First-principles data

Calculations on monoclinic K2ThMo3O12 (C2/c, No. 15) with DFT (r2SCAN) yield an electric field gradient Vzz at K of 2.41 ×10²¹ V/m², a (Vxx − Vyy)/Vzz at the K site of 0.74, an absolute value of the nuclear quadrupole coupling constant of potassium of 3.51 MHz, a max. NQR freq. (K) of 1.91 MHz, an electric field gradient Vzz at Th of -11.6 ×10²¹ V/m² and a (Vxx − Vyy)/Vzz at the Th site of 0.30. With DFT (r2SCAN), we obtain for trigonal Sc3NbSn2C2 (P3m1, No. 156) an interband contribution to ε2 at 3 eV of 11 and an interband contribution to ε2 at 5 eV of 8.8. With r2SCAN+rVV10, we obtain for monoclinic VOF3 (P21/c, No. 14) an electron effective mass me* at 42° from c of 17 m_0. Calculations on trigonal Sr3Mn2HfO9 (P-3m1, No. 164) with r2SCAN+U shifted to the HSE06 gap yield a static refractive index n(0) of 2.27, a high-frequency dielectric constant ε∞ of 5.14, a refractive index at a wavelength of 589 nm of 2.38, a Δn (long-wavelength limit) of 0.003, a birefringence at 589 nm of 0.003 and an Abbe number (νd) of 14.